According to HSEsol, Bi replacing Ag in Ag<sub>3</sub>NO<sub>3</sub>Se (R3c, no. 161) (1 out of 12) has a calculated widest DOS gap near the Fermi level E<sub>F</sub> of 1.167 eV and a calculated energy gap between occupied and unoccupied states of 0.777 eV.
According to r2SCAN+D3(BJ)-ATM, SbSeCl (C2/m, no. 12) has an atomic volume of 27.8 Å³ per atom.
According to hybrid DFT (HSE06), Sr<sub>2</sub>Au<sub>3</sub>Ga<sub>6</sub> (P-62m, no. 189) has an average DOS within approximately ±0.4 eV of the Fermi level of 0.341 states/eV per atom.
According to DFT (r2SCAN), Fe2ZnAl (P4/mmm) has a net magnetic moment μ of 1.23 μB per atom.
According to DFT (r2SCAN), Sn replacing Al (site 2 of 2) in InAl<sub>2</sub>N<sub>3</sub> (R3, no. 146) (1 out of 8) has an a-axis length of 5.668 Å, a c lattice constant of 16.22 Å, a ⟨d⟩ from the doped site to its 4 NNs of 2.112 Å and a ΔV<sub>atom</sub>/V<sub>atom</sub> of 4.293 %.
At the DFT (r2SCAN) level, CrCo<sub>4</sub> (C2/m, no. 12) (remark: doubtful) shows an average DOS within approximately ±0.4 eV of the Fermi level of 1.010 states/eV per atom, a spin polarization near E<sub>F</sub> of -59.23 % and a maximum spin magnetic moment on a single atom of 2.547 Bohr magnetons.
At the hybrid DFT (HSE06) level, Mn substituting for Fe in Sr3RuFe2O9 (P-3m1) (1 in 6) shows a total magnetization of the cell of 29 Bohr magnetons and a maximum spin magnetic moment on a single atom of 3.989 Bohr magnetons.
According to hybrid DFT (HSE06), Se replacing O (next to 2 Ca and 3 Ti) in CaTi<sub>2</sub>O<sub>4</sub> (Cmcm, no. 63) (1 out of 24) has an average DOS within approximately ±0.4 eV of the Fermi level of 0.036 states/eV per atom.
At the hybrid DFT (HSE06) level, In<sub>6</sub>GaTe<sub>4</sub>Se<sub>3</sub> (Cm, no. 8) shows an average DOS within approximately ±0.4 eV of the Fermi level of 0.305 states/eV per atom.
According to hybrid DFT (HSE06), Cd replacing Ta in gamma-Ba<sub>4</sub>Ta<sub>2</sub>O<sub>9</sub> (P6<sub>3</sub>/m, no. 176) (1 out of 4) has a calculated widest DOS gap near the Fermi level E<sub>F</sub> of 2.925 eV, a calculated energy gap between occupied and unoccupied states of 0.470 eV, a total magnetization of the cell of 3 Bohr magnetons and a maximum spin magnetic moment on a single atom of 0.540 Bohr magnetons.
According to PET-OMat-S (machine-learned potential), a neutral Ge-on-Fe antisite defect in YFeGe<sub>2</sub> (R-3m, no. 166) (supercell size: 32 atoms, reference: pure elements) (remark: not the ground state) has a formation energy E<sub>f</sub> of 0.69 eV.
According to DFT (LDA), a (110)-oriented L21 MnCu<sub>2</sub>Al surface (4.1 Å thick) has an average DOS within approximately ±0.2 eV of the Fermi level of 0.539 states/eV per atom and a maximum spin magnetic moment on a single atom of 4.183 Bohr magnetons.